Calculated properties

## CaO (001) (rock salt type) with a Cu (001) overlayer
r2SCAN+rVV10 with HSE06 band edges results
n-type Schottky barrier: 2.68 eV

## hexagonal TaB2 (0001) on a rhombohedral La4Ti3O12 (0001) substrate
r2SCAN+rVV10 with HSE06 band edges results
remark: this method failed a lab check: a barrier's change between two metals on one substrate
n-type Schottky barrier: 0.401 eV
p-type Schottky barrier: 4.09 eV

## tetragonal WSi2 (101) on a rhombohedral MoS2 (0001) substrate
r2SCAN+rVV10 with HSE06 band edges results
remark: this method failed a lab check: a barrier's change between two metals on one substrate
n-type Schottky barrier: 0.866 eV
p-type Schottky barrier: 0.545 eV

## Al on a BeTe (110) substrate
r2SCAN with HSE06 band edges results
remark: this method failed a lab check: a barrier's change between two contacts on one III–V crystal; this method failed a lab check: a barrier's change between two nitrides or other such compounds on Si or Ge
n-type Schottky barrier: 1.22 eV
p-type Schottky barrier: 1.19 eV

## monolayer WS2 on a Cu3Au (111) electrode
r2SCAN+rVV10 with HSE06 band edges results
remark: this method failed a lab check: a barrier's change between two contacts, against spectra
n-type Schottky barrier: 0.645 eV
p-type Schottky barrier: 1.42 eV

## tetragonal In (001) on an orthorhombic Ag2GeS3 (110) substrate
r2SCAN+rVV10 with HSE06 band edges results
remark: this method failed a lab check: a barrier's change between two metals on one substrate
n-type Schottky barrier: 0.501 eV
p-type Schottky barrier: 1.12 eV

## cubic Nb (110) on a rhombohedral LiNbO3 (11-20) substrate
r2SCAN+rVV10 with HSE06 band edges results
remark: this method failed a lab check: a barrier's change between two metals on one substrate
n-type Schottky barrier: 0.911 eV
p-type Schottky barrier: 4.12 eV

## cubic LaMg2 (111) on a hexagonal Na3P (0001) substrate
r2SCAN+rVV10 with HSE06 band edges results
remark: this method failed a lab check: a barrier's change between two metals on one substrate
n-type Schottky barrier: -0.174 eV
p-type Schottky barrier: 1.33 eV

## Pmmn RuB2(110) on P63mc InN(11-20)
r2SCAN+rVV10 with HSE06 band edges results
remark: this method failed a lab check: a barrier's change between two metals on one substrate
n-type Schottky barrier: -0.813 eV
p-type Schottky barrier: 1.50 eV

## PtGe on a GaAs (001) substrate
r2SCAN with HSE06 band edges results
remark: this method failed a lab check: a barrier's change between two contacts on one III–V crystal; this method failed a lab check: a barrier's change between two nitrides or other such compounds on Si or Ge
n-type Schottky barrier: 0.692 eV
p-type Schottky barrier: 0.534 eV

## hexagonal Ti2InN (10-10) on a cubic BaS (100) substrate
r2SCAN+rVV10 with HSE06 band edges results
remark: this method failed a lab check: a barrier's change between two metals on one substrate
n-type Schottky barrier: 1.03 eV
p-type Schottky barrier: 2.03 eV

## Fm-3m Al(100) on Cmcm Ta3N5(023)
r2SCAN+rVV10 with HSE06 band edges results
remark: this method failed a lab check: a barrier's change between two metals on one substrate
n-type Schottky barrier: 0.146 eV
p-type Schottky barrier: 2.09 eV